Simulation summary

## the aqueous equilibrium [Fe(NH3)2(H2O)4]²⁺ ⇌ [Fe(NH3)2(OH)(H2O)2]⁺ + H2O + H⁺
PBE0-D3(BJ)/SMD//B3LYP-D4 with 12 explicit outer waters results
remark: the same calculation in ωB97M-V/SMD missed its lab check; the method's mean absolute error on like measurements is 2.2 log units
pKa at 25 °C: 5.7

## the aqueous equilibrium [Al(C4H4O6)(H2O)4]⁺ ⇌ [Al(C4H3O6)(H2O)3] + H2O + H⁺, ligand, in any protonation state: L-tartrate
r2SCAN-D4/SMD//B3LYP-D4 with 12 explicit outer waters results
remark: the same calculation in ωB97M-V/SMD missed its lab check; the method's mean absolute error on like measurements is 2.6 log units
pKa at 25 °C: 1.0

## loss of H⁺ from [VOCl2(H2O)3]⁺ to give [VOCl2(OH)(H2O)2] in water
ωB97M-V/SMD//B3LYP-D4 with no outer waters and a literature proton hydration energy results
remark: this method missed its lab check; the method's mean absolute error on like measurements is 4.1 log units
pKa at 25 °C: -14.0
standard Gibbs energy of reaction at 25 °C: -79.8 kJ/mol

## loss of H⁺ from [MgF(H2O)5]⁺ to give [MgF(OH)(H2O)4] in water
PBE0-D3(BJ)/SMD//B3LYP-D4 with 12 explicit outer waters results
remark: the same calculation in ωB97M-V/SMD missed its lab check; the method's mean absolute error on like measurements is 2.2 log units
pKa at 25 °C: 7.8

## acid dissociation [Ge(C2O4)(OH)2(H2O)2] ⇌ [Ge(C2O4)(OH)3(H2O)]⁻ + H⁺ in water, ligand, in any protonation state: oxalate
r2SCAN-D4/SMD//B3LYP-D4 with 12 explicit outer waters results
remark: the same calculation in ωB97M-V/SMD missed its lab check; the method's mean absolute error on like measurements is 2.6 log units
pKa at 25 °C: 0.3

## ionization of [AlF(H2O)5]²⁺ in water to H⁺ and the conjugate base [AlF(OH)(H2O)4]⁺
r2SCAN-D4/SMD//B3LYP-D4 with 12 explicit outer waters results
remark: the same calculation in ωB97M-V/SMD missed its lab check; the method's mean absolute error on like measurements is 2.6 log units
pKa at 25 °C: 3.9

## loss of H⁺ from [InCl2(H2O)4]⁺ to give [InCl2(OH)(H2O)3] in water
r2SCAN-D4/SMD//B3LYP-D4 with no outer waters and a literature proton hydration energy results
remark: the same calculation in ωB97M-V/SMD missed its lab check; the method's mean absolute error on like measurements is 4.0 log units
pKa at 25 °C: 4.5

## reaction C2H8NO⁺(aq) ⇌ C2H7NO(aq) + H⁺(aq), ligand, in any protonation state: ethanolamine
ωB97M-V/SMD//B3LYP-D4 with 12 explicit outer waters results
remark: the method's mean absolute error on like measurements is 1.1 log units
pKa at 25 °C: 9.2
standard Gibbs energy of reaction at 25 °C: 52.5 kJ/mol

## equilibrium [SbF3(OH)]⁻(aq) + H2O ⇌ [SbF3(OH)2]²⁻(aq) + H⁺(aq)
PBE0-D3(BJ)/SMD//B3LYP-D4 with 12 explicit outer waters results
remark: the same calculation in ωB97M-V/SMD missed its lab check; the method's mean absolute error on like measurements is 2.2 log units
pKa at 25 °C: 8.5

## loss of H⁺ from [In(C3H2O4)(H2O)4]⁺ to give [In(C3H2O4)(OH)(H2O)3] in water, ligand, in any protonation state: malonate
PBE0-D3(BJ)/SMD//B3LYP-D4 with no outer waters and a literature proton hydration energy results
remark: the same calculation in ωB97M-V/SMD missed its lab check; the method's mean absolute error on like measurements is 4.1 log units
pKa at 25 °C: 2.5

## acid ionization of [Cr(C3H4N2)(H2O)5]³⁺ in water to H⁺ and the conjugate base [Cr(C3H4N2)(OH)(H2O)4]²⁺, ligand, in any protonation state: pyrazole
PBE0-D3(BJ)/SMD//B3LYP-D4 with 12 explicit outer waters results
remark: the same calculation in ωB97M-V/SMD missed its lab check; the method's mean absolute error on like measurements is 2.2 log units
pKa at 25 °C: 0.7

## the aqueous equilibrium [Ni(NH3)(H2O)5]²⁺ ⇌ [Ni(NH3)(OH)(H2O)4]⁺ + H⁺
ωB97M-V/SMD//B3LYP-D4 with no outer waters and a literature proton hydration energy results
remark: this method missed its lab check; the method's mean absolute error on like measurements is 4.1 log units
pKa at 25 °C: 10.8
standard Gibbs energy of reaction at 25 °C: 61.4 kJ/mol